Simulation summary

crystal  space group  functional  remark  energy of mixing from FeB and CoB in the Pnma structure [meV/atom]
monoclinic B8 Co3 Fe5  Cm  OFR2  doubtful: it includes the strain energy of another functional's geometry  17.01